Computed values

Within r²SCAN, an O atom (bonded to 3 In; 3.80 Å from the defect) at an O vacancy (charge +2; the missing O was bonded to 3 In and 1 Zn; nearest metals In at 2.2 Å, In at 2.2 Å, In at 2.4 Å, Zn at 2.9 Å and In at 3.6 Å) in In-Ga-Zn oxide (amorphous, 2:1:1 metal atomic ratio) (remark: such values missed their lab check; a learned potential made the glass; includes a lasting rearrangement of the glass) is found to have a quadrupole coupling C_Q of ¹⁷O of 2.95 MHz and a field-gradient asymmetry η of 0.57.